Computed values

r²SCAN+SOC gives a neutral Bi vacancy in Sc4InBiN2 [P-6m2, no. 187] (32-atom cell, from the pure elements) (remark: doubtful: it includes the strain energy of another functional's geometry) a formation energy of 0.7 eV.
TM predicts that a sheet of AlIn2Se3 [P1] (1 layer) (remark: doubtful: it includes the strain energy of another functional's geometry) has a ΔH_f of -0.5 eV/atom.